Simulation summary

[DFT-HSE06] Ga2TeS2 (I41md, #109), gallium monovacancy (remark: further charges may be stable): E(+/-) - E_VBM = 0.79 eV, E_CBM - E(+/-) = 2.23 eV, E(-/3-) - E_VBM = 2.22 eV, E_CBM - E(-/3-) = 0.79 eV
[DFT-HSE06] diamond-cubic germanium, defect pair of a boron substitutional and a phosphorus substitutional: binding energy of the complex (B(Ge)^- + P(Ge)^+ → (B(Ge)–P(Ge))^0, energy cost of separating the pair) = 0.20 eV